Calculated properties

- Sb6 Sc5 Zr5 (Amm2, #38): DFT (r2SCAN) calculated band gap 0.00 eV